First-principles data

Compound & Symmetry & Case & Theory & Remark & Result \\
\hline
monoclinic InGaZnO4 (IGZO) & No. 10 & (F_i–Si_Ga) defect complex, with its cations ordered, net spin 1 μB at charge +1 and 0 μB at charge 0, in a metastable form at charge 0 & DFT (r2SCAN) & the same atoms are lower as another defect; one vibration describes it poorly; one charge would lose its carrier to a band; from an extrapolated curve; such barriers missed their lab check, and real ones can be far lower & classical barrier to hole trapping by the defect in charge state 0, from configuration-coordinate curves 0.33 eV \\
bare monoclinic ZrO2(-111) & - & C atom (in C9H21O3Ti; bonded to 3 H and C; one of 6 alike) of reacted Ti(OiPr)4 (split into C9H21O3Ti (on O and Zr) and C3H7O (on Zr)), coverage 0.56 per nm² & HSE06 ΔSCF on r2SCAN+rVV10 geometries & its lab check passed, but had no case like this; other products may be lower & C 1s binding energy (referenced to the vacuum level of the adsorbate-free surface, calibrated to one measured line) 290.02 eV \\